First-principles data

Crystal, Case, Method, Remark, Result
"methylated amorphous SiO2 as a model for SiOCH, with 2.8 Si–CH3 nm⁻² and 1.4 OH nm⁻²", "reaction [C4H10O3Si]H* + Ru(EtCp)2 → [C4H10O3Si]Ru(EtCp)* + EtCpH (Ru(EtCp)2 = bis(ethylcyclopentadienyl)ruthenium) at a full inhibitor layer of butyltrihydroxysilane (bound by Si(nBu)(OH)3 → SiC4H11O3* + H*; 2.8 per nm²), 1.45 nm² cell, gas at 10 Pa", transition-state theory on HSE06-D3(BJ)//r²SCAN+rVV10, not checked against measurements; one patch of a glass that a learned potential made; the slab may have a lower form; with estimated vibrations, "activation energy of the reaction from the adsorbed state, from the local Arrhenius slope at 250 °C 2.56 eV; common logarithm of the forward reaction rate coefficient (per second, from the adsorbed state) at 250 °C -11.4; log10(k_rev/s⁻¹) at 250 °C 5.7; Arrhenius-form activation energy for release of the gaseous product from the surface at 250 °C 1.28 eV; log10 of the first-order rate constant for desorption of the gaseous product in s⁻¹ at 250 °C 6.9; log10 of the reactive sticking probability at 250 °C -22.9"
bare W(110), "reaction Hf(OiPr)4 → C12H27HfO4* + H* (by C-H scission; Hf(OiPr)4 = tetraisopropoxohafnium) at a full inhibitor layer of (dimethylamino)trimethylsilane (bound by SiMe3(NMe2) → SiC5H14N* + ½ H2; 2.0 per nm²), 1.48 nm² cell, gas at 10 Pa", transition-state theory on rev-vdW-DF2//r²SCAN+rVV10, "not checked against measurements; an unconfirmed saddle; the inhibitors move aside, over an unknown barrier; with estimated vibrations", "activation energy of the reaction from the adsorbed state, from the local Arrhenius slope at 250 °C 1.14 eV; common logarithm of the forward reaction rate coefficient (per second, from the adsorbed state) at 250 °C -1.4; log10(k_rev/s⁻¹) at 250 °C 6.8; log10 of the reactive sticking probability at 250 °C -15.4"
amorphous Al2O3 with 7.2 OH/nm², "reaction [C4H9O3P]H* + MoF6 → [C4H9O3P]MoF5* + HF at a full inhibitor layer of butylphosphonic acid (bound by BuPO3H2 + OH* → PC4H10O3* + H2O; 5.4 per nm²), less one molecule per cell,, 1.11 nm² cell, gas at 10 Pa", transition-state theory on HSE06-D3(BJ)//r²SCAN+rVV10, "not checked against measurements; from a constrained structure, not a true saddle; one patch of a glass that a learned potential made; the reference layer relaxed to a lower form; the slab has a lower form; with estimated vibrations", "activation energy of the reaction from the adsorbed state, from the local Arrhenius slope at 400 °C 0.82 eV; common logarithm of the forward reaction rate coefficient (per second, from the adsorbed state) at 400 °C 3.7; log10 of the reactive sticking probability at 400 °C -6.0"
a-Si3N4 surface bearing 4.3 NH2 groups and 4.3 NH groups per nm², "reaction N-H* + Ru(EtCp)2 → N-Ru(EtCp)* + EtCpH (Ru(EtCp)2 = bis(ethylcyclopentadienyl)ruthenium) at a full inhibitor layer of butanoic acid (bound by nPrCOOH + NH2* → C4H7O2* + NH3; 4.3 per nm²), less one molecule per cell,, 1.16 nm² cell, gas at 10 Pa", transition-state theory on optB88-vdW//r²SCAN+rVV10, not checked against measurements; an unconfirmed saddle; its edge-sharing tetrahedra may be unusually reactive; one patch of a glass that a learned potential made; the slab has a lower form; with estimated vibrations, "activation energy of the reaction from the adsorbed state, from the local Arrhenius slope at 250 °C 3.77 eV; common logarithm of the forward reaction rate coefficient (per second, from the adsorbed state) at 250 °C -23.4; log10(k_rev/s⁻¹) at 250 °C 1.8; log10 of the reactive sticking probability at 250 °C -33.0"
bare (100) face of TiN, "reaction Ru(C6H6)(chd) → Ru(chd)* + C6H6* (Ru(C6H6)(chd) = (benzene)(1,3-cyclohexadiene)ruthenium) at a full inhibitor layer of acetylacetone (enol) (bound by Hacac → C5H7O2* + ½ H2; 3.4 per nm²), less one molecule per cell,, 1.78 nm² cell, gas at 10 Pa", transition-state theory on optB88-vdW//r²SCAN+rVV10, "not checked against measurements; from a constrained structure, not a true saddle; its electronic state is in doubt; with estimated vibrations", "activation energy of the reaction from the adsorbed state, from the local Arrhenius slope at 250 °C 1.47 eV; common logarithm of the forward reaction rate coefficient (per second, from the adsorbed state) at 250 °C -1.1; log10(r_fwd / s⁻¹) per site at 250 °C, reverse reaction neglected -8.8"
clean (0001) surface of ruthenium, "reaction HfCl4 → HfCl3* + Cl* at a full inhibitor layer of thiophene (bound by thiophene → C4H4S*; 2.5 per nm²), 1.57 nm² cell, gas at 10 Pa", transition-state theory on rev-vdW-DF2//r²SCAN+rVV10, not checked against measurements; an unconfirmed saddle; with estimated vibrations, "activation energy of the reaction from the adsorbed state, from the local Arrhenius slope at 250 °C 0.24 eV; common logarithm of the forward reaction rate coefficient (per second, from the adsorbed state) at 250 °C 10.8; log10(k_rev/s⁻¹) at 250 °C 10.7; log10(r_fwd / s⁻¹) per site at 250 °C, reverse reaction neglected 4.1"
clean (110) surface of copper, "reaction Hf(NMe2)4 → C8H23HfN4* + H* (by C-H scission; Hf(NMe2)4 = tetrakis(dimethylamido)hafnium) at a full inhibitor layer of butanethiol (bound by BuSH → C4H9S* + ½ H2; 5.6 per nm²), less one molecule per cell,, 1.08 nm² cell, gas at 10 Pa", transition-state theory on r²SCAN+rVV10, "not checked against measurements; the inhibitors move aside, over an unknown barrier; with estimated vibrations", "activation energy of the reaction from the adsorbed state, from the local Arrhenius slope at 250 °C 1.95 eV; log10 of the frequency factor for reaction of the adsorbed molecule in s⁻¹ at 250 °C 9.9; common logarithm of the forward reaction rate coefficient (per second, from the adsorbed state) at 250 °C -8.9; log10 of the reactive sticking probability at 250 °C -21.4"